a 4-atom Nb cluster on α-cristobalite SiO2(101) with 4.9 F per nm², lowest flat-lying form | r2SCAN+rVV10 | shortest Nb-Nb bond length in the cluster 2.24 angstrom | distance to the nearest surface F atom 2.17 angstrom | cluster net charge from Bader analysis 1.18 e | cluster net spin magnetic moment from Hirshfeld analysis 1.9 Bohr magnetons | adhesion energy relative to the free cluster frozen in its supported geometry (positive = bound) 2.29 eV
alpha-aluminum(III) oxide, Irᵢ defect, charge +2, spin 1/2, about Ci symmetry, nucleus: Al with 6 O at 1.81 to 1.99 Å, 3.75 Å from the atom with the most spin, mean of 2 alike | DD-PBE0 on HSE06 geometries (remark: the isotropic part lacks core polarization) | isotropic hyperfine parameter a for ²⁷Al 7.69 MHz | ²⁷Al dipolar hyperfine coupling b (A∥ = a_iso + 2b) 1.25 MHz
α-gallium mononitride, V_Ga–Be_Ga pair, charge -2, spin 1, about C1 symmetry, nucleus: N with 3 Ga at 1.92 to 1.93 Å, 3.63 Å from the atom with the most spin | r2SCAN on HSE06 geometries | quadrupolar coupling constant CQ for nitrogen-14 3.52 MHz | local spin population from Voronoi analysis 0.775 electrons
a-GaZnO (Ga:Zn = 1:5), O atom (neighbours Zn at 1.94 Å (which has 4 O), Zn at 1.95 Å (4 O), Zn at 1.97 Å (4 O), Zn at 2.09 Å (4 O); 2.63 Å from the defect) at interstitial H (charge -1; as H on metal; nearest metals Zn at 1.8 Å, Zn at 1.8 Å, Zn at 2.6 Å, Zn at 2.8 Å and Zn at 2.8 Å) | HSE06 on r2SCAN geometries (remark: such values missed their lab check; a learned potential made the glass; usually not the lowest form at this charge) | nuclear quadrupole coupling constant C_Q of ¹⁷O 3.05 MHz | asymmetry parameter η of the electric field gradient tensor 0.56
non-crystalline InGaZnO₄, In atom (with a share of the trapped electrons; neighbours O at 2.12, 2.13, 2.21 and 2.27 Å; nearest metal In at 2.83 Å; 1.78 Å from the defect) at an O vacancy with one H 3.5 Å away (charge -1; as H on metal; the missing O was bonded to 3 In and 1 Ga; the metals nearest to the vacant site are In at 1.6 Å, In at 1.8 Å, In at 2.2 Å, Zn at 3.5 Å and Ga at 3.6 Å) | LAK ΔSCF on r2SCAN geometries (remark: not checked against measurements; a learned potential made the glass; metals trap two of the electrons, and in HSE06 such forms are almost never as stable as charge +1; without the cell's charged background, about 0.2 eV higher per unit of positive charge) | ΔEB(In 3d) with respect to the pristine-film In average -0.08 eV
TiSi2 in Fddd, randomly placed S atoms on Si sites, 2.9 per 100 lattice sites, or 4% of the Si sites | r2SCAN on PBEsol geometries | approximate Ti share of the projected DOS at the Fermi level 82 % | approximate Si share of the projected DOS at the Fermi level 17 % | approximate S share of the projected DOS at the Fermi level 1 %
gas-phase protolysis Pt(MeCp)(CH3)I2 + HI → Pt(MeCp)I3 + CH4 | transition-state theory with Eckart tunneling on PW6B95-D3(BJ)//ωB97X-D3(BJ) (remark: the same calculation in ωB97M-V missed its lab check on rates) | common logarithm of the high-pressure limiting rate coefficient in cm³ molecule⁻¹ s⁻¹ at 100 °C -31.7 | common logarithm of the high-pressure limiting rate coefficient in cm³ molecule⁻¹ s⁻¹ at 200 °C -28.0 | common logarithm of the high-pressure limiting rate coefficient in cm³ molecule⁻¹ s⁻¹ at 300 °C -25.6 | common logarithm of the high-pressure limiting rate coefficient in cm³ molecule⁻¹ s⁻¹ at 400 °C -23.8
O vacancy near the o-Hf₀.₅Zr₀.₅O₂(100)/a-Al₂O₃ interface, a-Al₂O₃ side, 1.9 Å from interface 2, site with 3 Al nearest neighbors | hybrid DFT (HSE06) (remark: one site in one model) | net spin moment, q = +1 1 Bohr magnetons | shortest Al···Al separation across the vacancy, charge state +1 2.93 angstrom | Hirshfeld spin population of the most spin-polarized atom, Al, charge state +1 0.38 Bohr magnetons
reaction SiH₂I₂* → SiHI₂* + H* on Si-terminated NiSi₂(111) precovered with 1.7 PF₃ per nm², periodic surface cell of 1.15 square nanometres | rev-vdW-DF2 (remark: this method missed its lab check on clean surfaces' barriers; an adsorbed state may be short-lived) | Ea from the adsorbed reactant 0.59 eV | Ea of the reverse step, with the products adsorbed apart as the reference 1.62 eV
dissociation of adsorbed Al(CH₃)₂Cl into adsorbed Al(CH₃)Cl and CH₃ on the Al/Rh-terminated RhAl(110) surface already bearing 7.9 CH₃ per nm², periodic surface cell of 1.01 square nanometres | RPBE//rev-vdW-DF2 (remark: the reactant is unbound in this method, so this means little) | Ea from the adsorbed reactant 3.78 eV
H-terminated Si(110) (one H per surface Si) after addition of 0.8 HCl per nm², recoil ejection of Cl from the surface, primary knock-on atom Cl, 0.85 Å deeper than the outermost atom, 1 Cl–Si bond to the slab, directed along the normal toward vacuum, 1.25 nm² cell, 0 K | DFT (r2SCAN) (remark: on a coarse k-mesh that may miss the band edges) | calculated band gap Eg of the slab prior to recoil 2.14 eV
zinc blende Zn₀.₆₇Mg₀.₃₃O doped with Sc on 8.33% of cation sites, charge-compensated by cation vacancies on 4.17% of cation sites, fully relaxed, single Zn₂₆Mg₁₆Sc₄O₄₈ SQS | DFT (r2SCAN) (remark: not checked against measurements) | unit-cell dimension a 4.584 angstrom
conversion of adsorbed (CH₃)₂NNH₂ to adsorbed CH₃N(CH₂)NH₂ plus adsorbed hydrogen on Ru(0001) covered beforehand by 1.3 hfac per nm², 1.59 nm² cell, hfac: hexafluoroacetylacetonate | optB88-vdW//rev-vdW-DF2 (remark: the same calculation in rev-vdW-DF2 missed its lab check on clean surfaces' barriers; any barrier to entering the layer is left out) | Ea,app (from the gas-phase reactant) -1.85 eV
a-InGaO (In:Ga = 1:5), In atom (bonded to 6 O; 2.83 Å from the defect) at interstitial H (charge -1; as H on metal; nearest metals Ga at 1.5 Å, Ga at 2.6 Å, Ga at 2.7 Å, In at 2.8 Å and Ga at 3.1 Å) | DFT (r2SCAN) (remark: such values missed their lab check, which had only other elements; a learned potential made the glass; usually not the lowest form at this charge; includes a lasting rearrangement of the glass) | ¹¹⁵In NQCC (C_Q) -148 MHz | asymmetry parameter η of the electric field gradient tensor 0.77
a-SiOₓ (x = 1.75, Si₄₀O₇₀ model), reaction Si-Si + H2 → Si-H + H-Si of one molecule with one Si-Si bond, at one 2.33 Å bond picked for a low transition state and as typical, with the attacked Si bonded to 3 O and 1 Si, and the leaving Si to 2 O and 2 Si at angles of 103°, 113° and 114° to the bond, at the transition state | r2SCAN+rVV10 (remark: the glass is a bond-switching model; other bonds change too) | imag. freq. (rest of host fixed) 708 cm-1 | d(Si_attacked–Si_leaving) 2.65 angstrom | Si–H distance (attacked atom to the molecule's attacking atom) 1.67 angstrom | interatomic distance between the reacting molecule's attacking H and the migrating H 1.33 angstrom | distance between the leaving-group silicon and the transferring hydrogen 1.63 angstrom
the reactant complex of the gas-phase ligand exchange Ti(CH3)2Cp2 + AlCl3 → Ti(CH3)Cp2Cl + Al(CH3)Cl2, singlet | ωB97X-D3(BJ) | r(Ti–C) of the scissile bond 2.21 angstrom | Mayer bond order of the Ti–C bond broken in the reaction 0.81 | r(Al–Cl) of the scissile bond 2.13 angstrom | Mayer bond order of the Al–Cl bond broken in the reaction 1.10 | Ti–Cl distance (bond formed in the reaction) 4.99 angstrom | titanium-chlorine bond order from Mayer analysis for the bond that the reaction forms 0.00
4H-carborundum in P6₃mc, carbon vacancy paired with a vanadium atom occupying a silicon lattice site, 4H polytype, charge +2, spin 1/2, on the hexagonal site of C and the quasi-cubic site of Si, about Cs symmetry, nucleus: Si with 4 C at 1.88 to 1.90 Å, 3.23 Å from the atom with the most spin, mean of 2 alike | hybrid DFT (HSE06) | local spin population from Voronoi analysis 0.004 electrons | s-orbital spin population in the atom's PAW sphere 0.001 electrons | PAW-sphere p spin population of the atom 0.002 electrons
V_N–H pair near the Si₃N₄/GaN heterointerface on the polar faces, depth 5.1 Å in a-Si₃N₄ from interface 1 with the Ga face (0001) of GaN | hybrid DFT (HSE06) (remark: one site in one model; includes a wider rearrangement of the stack; the passivant doesn't stay bonded at the defect; its rebonding leaves an atom further out short of a bond; its depth differs with its charge; not checked against measurements) | energy change upon passivation, with atoms supplied by or released as H₂ molecules and the Fermi energy at the center of the GaN bandgap (negative when exothermic) -1.49 eV
reaction Al(CH2CHCH2)(N(CH3)2)* → Al(N(CH3)2)* + CH2CHCH2* on Al-terminated NiAl(100) | rev-vdW-DF2 (remark: this method puts whole depositions too far uphill) | energy of reaction with all species adsorbed separately -0.46 eV
reaction SiH2I2* → SiHI2* + H* on Si-terminated IrSi(011) (axes b < a < c) precovered with 2.5 CH2CHCH2 per nm², periodic surface cell of 1.57 square nanometres | RPBE//rev-vdW-DF2 (remark: it binds differently on the clean surface) | coverage-induced shift of the transition-state energy from its clean-surface value, both relative to the gas phase 0.87 eV
gaseous SbCl2(OiPr), name: dichloro(isopropoxo)antimony | ωB97M-V//ωB97X-D3(BJ) (remark: not checked against measurements; the ion is at best metastable) | first adiabatic ionization energy 9.52 eV
wurtzite aluminium nitride in P6₃mc, Ni_Al defect, charge -1, spin 1, about Cs symmetry, nucleus: Al with 4 N at 1.83 to 1.91 Å, 3.13 Å from the atom with the most spin, mean of 2 alike | hybrid DFT (HSE06) (remark: the isotropic part lacks core polarization) | principal ²⁷Al hyperfine coupling of smallest magnitude 0.13 MHz | ²⁷Al principal hyperfine constant Aii (middle in magnitude) -1.92 MHz | largest-magnitude principal value of the ²⁷Al hyperfine tensor -2.11 MHz
magnesium aluminium oxide spinel in Fd-3m, Y_Al defect | r2SCAN with HSE06 band edges + a polaron self-interaction correction (remark: less sure for a partly filled d or f shell; the host's gap may be too narrow) | (0/+1) donor level above the valence band 0.83 eV | donor ionization energy (0/+1) 6.35 eV
bare monoclinic ZrO₂(001) substrate, ordered monolayer of the phosphonic acid C8H19O3P (R-PO(OH)2 → RPO3H* + H*, R = octyl, H* on a surface anion), 1-molecule cell, 3.73 molecules/nm² | rev-vdW-DF2 (remark: this kind of calculation missed its lab check; such changes were mostly too negative; the surface may rebuild to a lower form) | ΔΦ (vacuum level shift, no band bending) -1.14 eV
diamond-cubic germanium, V_Ge–As_Ge pair, M_tot = 1 μ_B at q = -2, M_tot = 0 μ_B at q = -3 | HSE06 + one-dimensional multiphonon theory (remark: less sure for a partly filled level; other routes probably dominate; such values missed their lab check badly, and real capture can be far faster) | electron trapping cross-section at room temperature, direct multiphonon mechanism, trap charge -2 before capture 1.1e-17 cm² | electron trapping cross-section at 150 K, direct multiphonon mechanism, trap charge -2 before capture 8.4e-19 cm² | electron trapping cross-section at 450 K, direct multiphonon mechanism, trap charge -2 before capture 3e-17 cm² | nonradiative electron capture coefficient at room temperature, direct multiphonon emission, for a center initially in charge state -2 2.8e-10 cm³/s | Eσ for electron capture near 300 K, initial charge state q = -2 0.08 eV
single W adatom on the Cu_0.75Mn_0.25 top layer of Cu(111) | r2SCAN+rVV10 (remark: not checked against measurements; the search for paths was incomplete; a saddle lies slightly off the traced path; functionals disagree on its spin; the added element's arrangement is assumed) | minimum activation energy for surface diffusion by hopping 0.183 eV
HfZrO₄ (hafnium zirconate) in Pc, V_O–Ta_Hf pair, polar orthorhombic phase, Hf and Zr in alternate (001) planes, charge -1, on the O site with 2 Hf at 2.12 to 2.24 Å and 2 Zr at 2.15 to 2.26 Å, atom: O with 1 Ta at 1.96 Å and 2 Zr at 2.08 to 2.14 Å, 2.0 Å from the defect | r2SCAN ΔSCF (remark: such values missed their lab check) | O 1s XPS chemical shift vs. the equivalent site in the defect-free crystal 0.35 eV | ΔEB(O 1s) relative to the perfect-crystal O site average 0.13 eV | O 1s initial-state CLS vs. the equivalent site in defect-free bulk 0.48 eV | final-state contribution to the O 1s core-level shift relative to the same site in the perfect crystal -0.13 eV
non-crystalline Ga₂O₃, O atom (bonded to 3 Ga; 3.54 Å from the defect) at an O vacancy holding one H (charge -1; as H on metal; the missing O was bonded to 3 Ga; nearest metals Ga at 1.4 Å, Ga at 1.7 Å, Ga at 2.1 Å, Ga at 3.1 Å and Ga at 3.5 Å) | LAK on r2SCAN geometries (remark: such values missed their lab check; a learned potential made the glass; metals trap two of the electrons) | nuclear quadrupole coupling constant C_Q of ¹⁷O 4.97 MHz
bilayer of a-HfO₂ on top of a-InGaZnO₄, interstitial O (charge +1; spin moment 1 μB; 4.2 Å into the amorphous HfO2 from the interface; nearest its centre are O at 0.0 Å, O at 1.3 Å and Hf at 2.4 Å) in a stack | PBEsol on HSE06 geometries (remark: atoms' shifts narrowly missed their lab check; one small model of the interface; includes a wider rearrangement of the stack; atoms move off their sites) | defect-induced initial-state O 1s binding-energy shift for one atom 3.8 Å from the defect center (lower-valued of 2 site types at that distance) -0.06 eV | change in O 1s binding energy on introducing the defect (initial-state model, single atom, higher in value of 2 kinds of site 3.8 Å from the defect centre) 0.28 eV | defect-induced initial-state O 1s core-level shift for one atom 3.9 Å from the defect center 0.08 eV
reaction SiHCl3* → SiHCl2* + Cl* on Si-terminated PtSi(011) (axes b < a < c) precovered with 6.3 Cl per nm², periodic surface cell of 1.58 square nanometres | harmonic transition-state theory on optB88-vdW//rev-vdW-DF2 (remark: the same calculation in rev-vdW-DF2 missed its lab check on clean surfaces' barriers; the layer rearranges into a higher form than its reference, and a lower one may exist; the barrier may be too high, as the path starts above the reactants' lowest state; the surface itself rearranges) | log10 of the reverse rate constant in s⁻¹ at 300 °C, per site at unit coverages -0.4
H₃O⁺-assisted aqueous hydrolysis of the Sc-O bond in the Sc silicate cluster Sc(OH)₂(H₂O)-OSi(OH)₃, 3 additional explicit water molecules, 1 M etchant, hydrolysis | ωB97M-V/SMD//B3LYP-D4 (remark: this method missed its lab check; includes the metal's uptake of water; the metal may hold too few waters; forms with a further bridge, which can be much lower, were left out) | complexation free energy at 25 °C (reactant complex minus separated reactants) -82.5 kJ mol⁻¹ | Gibbs energy of activation Δ‡G from separated reactants (scandium–oxygen bond cleavage, T = 25 °C) -23.5 kJ mol⁻¹ | free energy of the product complex with respect to the isolated reactants at 25 °C -65.3 kJ mol⁻¹
β-Si3N4(0001) with 6.0 NH2 and 6.0 NH per nm², reaction Ta-N-H* + Si2Cl6 → Ta-N-Si(SiCl3)Cl2* + HCl (next cycle's ligand exchange; following N-H* + TaCl5 → N-TaCl4* + HCl and then N-TaCl4* + NH3 → N-TaCl3(NH2)* + HCl and then N-TaCl3(NH2)* + NH3 → N-TaCl2(NH2)2* + HCl and then N-TaCl2(NH2)2* + NH3 → N-TaCl(NH2)3* + HCl and then N-TaCl(NH2)3* + NH3 → N-Ta(NH2)4* + HCl; the grafted Ta is bonded to one NH of the surface; SiCl3 = trichlorosilyl), 1.50 nm² cell | r2SCAN+rVV10 (remark: not checked against measurements) | binding energy of the reactant to the surface (negative if bound) -1.58 eV